According to GGA-PBEsol, K4GaBr5 (I4) (+3% biaxial strain in the (001) plane, other dimensions held) (remark: without LO-TO splitting) has a highest-frequency Γ mode without LO–TO splitting of 124 cm⁻¹.
At the HSE level, RbRhTe2 (R-3m) shows a ΔHf of -0.80 eV/atom.
According to GGA-PBEsol, Ta2W3CN4 (P3m1) has a V/N of 10.3 Å³ per atom.
According to HSE, CsZnAs (C2/m) (at 2 GPa) has a calculated Eg^dir of 1.872 eV.
At the GGA-PBEsol level, PNSe (P32) (remark: without LO-TO splitting) shows a highest-frequency Γ mode without LO–TO splitting of 1147 cm⁻¹.
According to vdW-DF2, MgTa2O6 (C2/m) (remark: doubtful) has a hole effective mass (harmonic mean over directions) of 2.792 m_0.
At the r²SCAN level, Sc2B3N5 (I-4m2) (at 2 GPa) shows a min. optical phonon freq. at Γ (imag. as negative) of -162.1 cm⁻¹.
According to MACE-MPA-0 (machine-learned potential), SnS2 (Fd-3m) has a min. optical phonon freq. at Γ (imag. as negative) of 57.89 cm⁻¹.
According to HSE, Zr3HfCN3 (P4mm) (remark: doubtful: it includes the strain energy of another functional's geometry) has a ΔHf of -1.66 eV/atom.
At the N12 level, AuAlS2 (P2/c) (+2.25% uniaxial strain along [001]) shows a V/N of 18.4 Å³ per atom.
At the DFT-LDA level, TiMoTe4 (P-6m2) shows a single-crystal elastic constant C33 of 60.20 GPa, a single-crystal elastic constant C44 of 19.06 GPa and a Poisson's ratio (Hill) of 0.279.
At the GGA-PBEsol level, CsKCd2P2 (C2/m) shows a V/N of 29.3 Å³ per atom.
At the N12 level, B1 CaO (-1.6% biaxial strain in the (111) plane) shows a calculated bandgap of 3.61 eV. When unstrained CaO (Fm-3m) is measured, the band gap is 6.9 eV (direct, from optical data).
At the HSE level, BaZnTe2O7 (Ama2) (-2% biaxial strain in the (001) plane) shows a calculated Eg^dir of 3.843 eV, a strain energy Es of 7.426 meV/atom and an average in-plane stress (tensile positive) of -4.276 GPa.
At the HSE level, Co5Si (Amm2) shows a calculated bandgap of 0.00 eV.
According to AM05, K2YBiS4 (P2/m) (remark: doubtful: it includes the strain energy of another functional's geometry) has a ΔHf of -1.31 eV/atom.